Simulation summary

Task: estimate the DFT-r2SCAN result for cobalt monoaluminide (space group Pm-3m) (in tension along [100], other stresses relaxed).
Answer: Young's modulus E in the linear elastic regime 281 GPa

Q: What does LAK ΔSCF on r2SCAN geometries give for a Zn atom (neighbours O at 1.86, 1.94, 2.19 and 2.26 Å; nearest metal Zn at 2.84 Å; 2.59 Å from the defect) at interstitial H (charge +1; as a hydroxyl; nearest metals Zn at 2.5 Å, Ga at 2.5 Å, Zn at 2.5 Å, Zn at 2.6 Å and Zn at 2.7 Å) in a-GaZnO (Ga:Zn = 1:5) (remark: not checked against measurements; a learned potential made the glass; without the cell's charged background, about 0.2 eV higher per unit of positive charge)?
A: The Zn 2p core-level binding energy shift relative to the Zn average in the defect-free film is 0.80 eV.

Task: estimate the LAK on r2SCAN geometries result for an H atom (of a hydroxyl; nearest O at 1.008 and 1.63 Å; its O has Ga at 1.87 Å (which has 4 O), Ga at 2.20 Å (5 O), Ga at 2.31 Å (5 O)) at interstitial H (charge +1; as a hydroxyl; nearest metals Ga at 2.2 Å, Ga at 2.4 Å, Ga at 2.7 Å, Ga at 2.7 Å and Ga at 2.8 Å) in amorphous In-Ga oxide (In:Ga = 1:2) (remark: such values missed their lab check, which had only other elements; a learned potential made the glass; includes a lasting rearrangement of the glass).
Answer: ²H NMR quadrupolar coupling parameter C_Q 0.172 MHz and EFG asymmetry parameter η 0.12

Q: What does r2SCAN with semicore states give for an O atom (bonded to 2 In and 1 Ga at 1.82 to 2.12 Å) in a-InGaO (In:Ga = 3:1) (defect-free, quenched sample 6) (remark: such values missed their lab check; a learned potential made the glass)?
A: The ¹⁷O quadrupolar coupling constant C_Q is 2.77 MHz.

Task: estimate the rev-vdW-DF2 result for Al(N(CH3)2)* + H* → Al* + HN(CH3)2* at the Al-terminated NiAl(100) surface (remark: this method missed its lab check; the saddle is only one stage's, and another may be higher; DFT didn't follow the whole path).
Answer: energy barrier measured from the isolated adsorbed reactants 1.42 eV

Task: estimate the PBEsol on rescaled r2SCAN geometries result for an unsupported Ø 1.3 nm nanowire with [100] axial orientation, made of hafnium disilicide (space group Cmcm) (30 atoms per repeat, as Hf10Si20) (remark: this method missed its lab check on elements' work functions; partly reconstructed from the ideal cut).
Answer: Φ 4.37 eV

Q: What does DFT-r2SCAN give for hafnium(IV) carbide (space group Fm-3m) (in shear on (111) along [11-2], other stresses relaxed)?
A: The ΔV/V0 at shear strain γ = 1.4% is 0.0 %, the ΔV/V0 at shear strain γ = 3.5% is 0.1 %, the ΔV/V0 at shear strain γ = 7% is 0.4 %, the ΔV/V0 at shear strain γ = 10.5% is 1.0 %, the ΔV/V0 at shear strain γ = 14% is 1.8 % and the ΔV/V0 at shear strain γ = 17.5% is 2.7 %.

Task: estimate the rev-vdW-DF2 result for the band of the symmetric C-H stretch of CH3 bonded to O (3 modes per cell) at the reacting site after the step O-H* + Si(nPr)(OMe)3 → O-Si(OMe)3* + C3H8 on a-SiO2 surface at a coverage of 4.1 OH/nm² (1.5 nm² cell) (remark: such values missed their lab check in r2SCAN+rVV10; one small patch, and a learned potential made the glass; the product may have lower forms).
Answer: harmonic vibrational frequency (intensity-weighted average) 2928 cm^-1

Q: What does r2SCAN+rVV10 give for one He atom in amorphous GeO2 (at one cell's lowest site, centred 3.09 Å from the nearest atom of the undisturbed glass, closest contact He to O 3.08 Å, at rest) (remark: a learned potential made the glass)?
A: The Bader atomic charge Q(He) is -0.01 e, the maximum atomic displacement of the glass is 0.03 angstrom and the energy cost of deforming the glass is 0.00 eV.

Task: estimate the DFT-PBEsol result for the band of the Hf-N stretch of N bonded to two C and Hf (mixed with the rock of CH3 bonded to N; the higher in wavenumber of 2 such; one mode per cell) at the reacting site after the step Hf(NMe2)4 → Hf(NMe2)3* + NMe2* on Ru(0001), with a quarter layer of O in hcp hollows (2×2) (1.0 nm² cell) (remark: the product may have lower forms).
Answer: average length of the stretching bonds 2.056 angstrom

Q: What does LAK on r2SCAN geometries give for an O atom (bonded to 1 In, 1 Ga and 2 Zn; 2.48 Å from the defect) at an O vacancy holding one H (charge +1; as H on metal; the missing O was bonded to 1 Ga and 3 Zn; nearest metals Zn at 2.0 Å, Zn at 2.2 Å, Ga at 2.3 Å, Zn at 2.7 Å and Zn at 3.3 Å) in a-In–Ga–Zn–O with cation ratio In:Ga:Zn = 2:1:2 (remark: such values missed their lab check; a learned potential made the glass)?
A: The ¹⁷O quadrupolar coupling constant C_Q is 3.15 MHz.

Task: estimate the LAK with a full core hole on r2SCAN geometries result for an O atom (neighbours Ga at 1.85 Å (which has 4 O), Zn at 1.88 Å (4 O), In at 2.09 Å (5 O)) in amorphous In-Ga-Zn oxide (In:Ga:Zn = 1:2:1) (defect-free, quenched sample 8, rearranged to a lower form, 1 eV broadening, energy scale calibrated to ZnO's measured peak) (remark: not checked against measurements; a learned potential made the glass).
Answer: O K-edge XAS peak cross-section (1st of 3 peaks) 1.12 Mb, O K-edge absorption cross section at the 2nd of 3 peaks 0.82 Mb and O K-edge absorption cross section at the 3rd of 3 peaks 0.37 Mb

Task: estimate the RPBE result for a 5-atom Fe cluster on Mo(110) (unreacted with the surface) (remark: the same calculation in r2SCAN+rVV10 missed its lab check).
Answer: E(heaped or upright) − E(flat-lying) 0.98 eV

Q: What does DFT-HSE06 give for polar orthorhombic Hf0.75Zr0.25O2 (space group 29) with a cation-site Ti fraction of 3.12% (stress-free, one quasi-random Hf23Zr8TiO64 cell) (remark: not checked against measurements)?
A: The a-axis lattice constant is 5.251 angstrom, the b is 5.030 angstrom and the c-axis length is 5.061 angstrom.

Q: What does rev-vdW-DF2 give for the reaction Al(CH3)2(Cp)* → Al(CH3)(Cp)* + CH3* on Al/Cu-terminated θ-CuAl2(101) (remark: this method puts whole depositions too far uphill)?
A: The energy of reaction with all species adsorbed separately is -0.08 eV.

Task: estimate the optB88-vdW//rev-vdW-DF2 result for the reaction 5 MoOCl4(g) + 13/3 Si3H8(g) → Mo5Si3(s) + 5 SiCl4(g) + 5 SiO(g) + 52/3 H2(g) (remark: this method missed its lab check, putting depositions too far uphill).
Answer: ZPE-uncorrected reaction energy (electronic energies only) -8.23 eV, ΔG at 200 °C with each gas at 1 bar -18.20 eV, ΔG at 300 °C with each gas at 1 bar -20.08 eV and ΔG at 400 °C with each gas at 1 bar -21.96 eV

Q: What does r2SCAN+rVV10 give for a gain peak (mostly the bend of OH bonded to Ge) in the infrared difference spectrum (after less before, reacting groups only, field normal to the surface, 20 cm-1 line width) of the step O-H* + Hf(NMe2)4 → O-Hf(NMe2)3* + HNMe2 on Ge(100)-(2×1) with 0.5 ML OH and 0.5 ML H (one of each on every dimer, OH all on one side of the row) (1.3 nm² cell) (remark: not checked against measurements; the product may have lower forms)?
A: The IR band strength gained per cell, quoted for a single line with the same peak height is 5.2 km/mol.

Task: estimate the r2SCAN+rVV10 result for the reaction N-H* + V(NMe2)4 → N-V(NMe2)3* + HNMe2 (first ligand exchange) on β-Si3N4(0001) with mixed NH2 (6.0 per nm²) and NH (6.0 per nm²) termination (1.50 nm² cell).
Answer: d(H–N) at the TS (bond formed) 1.20 angstrom, d(V–N) at the TS (bond formed) 2.52 angstrom, TS bond length of the N–H bond that is cleaved 1.41 angstrom, TS bond length of the V–N bond that is cleaved 2.09 angstrom and νi(TS), lower bound 808 cm^-1

Q: What does r2SCAN+rVV10 give for an O atom (bonded to 6 Ti of the surface) of reacted Mo(CO)6 (split into C4MoO4 (on Ti), C (on Ti), O (on Ti) and CO (on Ti)) on clean (0001) surface of titanium (coverage 0.84 per nm²) (remark: other products may be lower)?
A: The shortest O–Ti bond length to the surface is 2.06 angstrom, the d_max(O–Ti) to the surface is 2.23 angstrom and the vertical offset Δz from the highest non-H atom of the pre-adsorption surface is -1.2 angstrom.

Q: What does optB88-vdW//rev-vdW-DF2 give for the reaction Ti(CH3CH(CH3)O)4* → Ti(CH3CH(CH3)O)3* + CH3CH(CH3)O* on Si-terminated C54-TiSi2(111) precovered with 7.7 CH3 per nm² (1.82 nm² cell) (remark: the same calculation in rev-vdW-DF2 missed its lab check on clean surfaces' barriers; the surface itself rearranges; an adsorbed state may be short-lived; the layer rearranges into a higher form than its reference, and a lower one may exist; a lower path, on which other bonds change too, may exist)?
A: The activation energy from the adsorbed reactant is 2.80 eV.

Task: estimate the RPBE on rescaled PBEsol geometries result for the triangular-microfaceted close-packed step (B step) between Ti-terminated (111) terraces of titanium(III) nitride (space group Fm-3m) (unreconstructed, one layer high, from the vicinal (221) surface with terraces 8.6 Å wide, second lowest-energy edge termination in PBEsol at midway chemical potentials, whose least coordinated atom is Ti with 2 neighbours, with 0.33 fewer N atoms per period than the crystal and its terraces would have) (remark: such dipoles came out smaller than the few measured ones).
Answer: step dipole per period along the edge (positive values lower the work function) 0.505 D

Q: What does r2SCAN+rVV10 give for the reaction Pb* + 2 F* + 2 HCl(g) → Pb vacancy + PbCl2(g) + 2 HF(g) at a top Pb atom (originally bonded to 7 F) on β-PbF2(111) surface (1.35 nm² cell) (remark: this method missed its lab check on which materials etch; may include a rearrangement of the surface; the vacancy's form may be peculiar to r2SCAN+rVV10)?
A: The ΔE_rxn per atom removed (overall reaction) is 2.02 eV.

Q: What does HSE06 ΔSCF on r2SCAN geometries give for Al on Zr's site next to F on O's site in HfZrO4 (space group Pc) (polar orthorhombic phase, Hf and Zr in alternate (001) planes, charge -2, on the O site with 2 Zr at 2.04 to 2.16 Å and 1 Hf at 2.13 Å, atom: Zr with 6 O at 2.07 to 2.51 Å and 1 F at 2.47 Å, 2.5 Å from the defect) (remark: such values missed their lab check, which had only other elements)?
A: The ΔBE(Zr 3d) vs. defect-free bulk is -2.66 eV.

Q: What does optB88-vdW//rev-vdW-DF2 give for the reaction MoH* → Mo* + H* on Mo/Si-terminated tetragonal MoSi2(110) (remark: this method puts whole depositions too far uphill)?
A: The energy of reaction with all species adsorbed separately is 0.28 eV.